Computed values

La2Pd3AuSb4 in C222, As at the Sb position (site 2 of 3), 1-in-12 replacement | r²SCAN+SOC (remark: doubtful: it includes the strain energy of another functional's geometry) | substitution energy: -0.2 eV
TiVMoCo in P4mm, Au at the Co position, 1-in-8 replacement | r²SCAN | near-Fermi-level density of states (DOS, window half-width ≈ 0.4 eV): 0.902 states/eV per atom
RbMgMnCl6 in C2, (100) surface, 13.0 Å film | r²SCAN+rVV10 | magnetic moment: 0.4 μB/atom
tetragonal AISe, Ca at the Ag position, 1-in-8 replacement | PET-OMat-S (machine-learned potential) | substitution energy: -2.7 eV
PtNi5Al6 in Cmmm, neutral C interstitial, 36-atom cell | GGA-PBEsol | near-Fermi-level density of states (DOS, window half-width ≈ 0.4 eV): 0.370 states/eV per atom
Hf3Sb(100) surface in I-4, t_film = 11.1 Å | HSE | E_vac − EF: 3.5 eV
YRh4Ga2Al in R-3m, neutral Rh vacancy (14-fold site), vs. pure elements, 32 atoms/cell | r²SCAN | energy of formation: 2.2 eV
TiMnO4 in P2_1/c, neutral O vacancy (next to 2 Mn and 1 Ti), 36-atom supercell | GW (G0W0 from r²SCAN) | theoretical largest energy gap near the Fermi level: 1.725 eV | theoretical E_LUMO − E_HOMO: 1.725 eV
MgHf3N in Cmcm, (110) surface, 9.4 Å film | PET-OMAD-S (machine-learned potential) | specific surface energy: 2.0 J/m²
ZrS2 (zirconium disulphide), nanosheet | LDA+U | theoretical largest energy gap near the Fermi level: 1.130 eV | theoretical E_LUMO − E_HOMO: 1.130 eV
Ba6HfO8 in Fm-3m, neutral O self-interstitial, vs. pure elements, 30 atoms/cell | DFT-LDA (remark: doubtful: it includes the strain energy of another functional's geometry) | energy of formation: -0.8 eV
SrPdF6 in R-3, O at the F position, 1-in-24 replacement | SevenNet-l3i5 (machine-learned potential) | substitution energy: 2.9 eV
FeNiSe4 in C2/m | r²SCAN | magnetic moment: 0.3 μB/atom
MoAl4(100) surface in I4/m, t_film = 16.4 Å | GGA-PBEsol | E_vac − EF: 4.6 eV
Zr5Ru(110) surface in P4/mmm, t_film = 9.2 Å | DFT-LDA | near-Fermi-level density of states (DOS, window half-width ≈ 0.2 eV): 1.169 states/eV per atom
BiSb3Se6 in Cm | r²SCAN+rVV10 | unit cell dimension a: 7.034 Å | unit-cell parameter b: 4.061 Å | lattice parameter c: 19.54 Å
double perovskite Ca2CoTeO6(010) surface, t_film = 11.2 Å | r²SCAN+rVV10 | specific surface energy: 1.4 J/m²
PdSe2 (palladium diselenide) in Pbca, Be at the Pd position, 1-in-8 replacement | HSE | theoretical E_LUMO − E_HOMO: 0.000 eV
TaSi2 (tantalum disilicide) in P3_212, Fe at the Ta position, 1-in-9 replacement | r²SCAN | unit cell dimension a: 4.726 Å | lattice parameter c: 6.544 Å | average distance from the dopant site to its 10 nearest neighbors: 2.631 Å | volume change per atom: -2.133 %
BaZn2Sb2 in P-3m1, (11-20) surface, 4.5 Å film | HSE (remark: doubtful: it includes the strain energy of another functional's geometry) | specific surface energy: 0.4 J/m²
GaB2P3 in Cm, neutral P vacancy (site 1 of 6), vs. pure elements, 24 atoms/cell | r²SCAN (remark: doubtful: the cell, or its vacuum, may be too small for this result) | energy of formation: 4.1 eV
CaNiO3(100) surface in I4/mcm, t_film = 5.0 Å | r²SCAN | near-Fermi-level density of states (DOS, window half-width ≈ 0.2 eV): 0.464 states/eV per atom | spin polarisation of the electronic states near the Fermi level: 49.09 % | largest single-site spin moment (m_max): 0.378 μB
MgWO4 (magnesium wolframate) in C2/c, nanosheet, 2-layer-thick film | HSE06+D3 | electron affinity χ: 3.9 eV
Pt4GaSi in P4/mmm, Zn at the Ga position, 1-in-4 replacement | GGA-PBEsol | substitution energy: 0.7 eV